Calculated properties

triclinic C4N5S3 (space group P-1) / r2SCAN+rVV10 / density: 2.17 g/cm³ / energy above competing phases: 361 meV/atom / cohesive energy: 5.00 eV/atom